We ran rev-vdW-DF2 on Al2 Au1 Ca2 Ge2 Pd1 [Pm, #6] (remark: doubtful: it includes the strain energy of another functional's geometry) and found that its mixing enthalpy with respect to R3m CaPdAlGe and R3m CaAuAlGe is -10.84 meV/atom.